Computed values

[DFT (PBE)] L12 Cu3Pt (111), 10.6 Å thick (remark: doubtful: it includes the strain energy of another functional's geometry): γ_surf = 1.32 J m⁻²
[DFT-LDA] RbC8 [P6/mmm], (10-10) surface, 8.5 Å film: γ_surf = 3.12 J m⁻²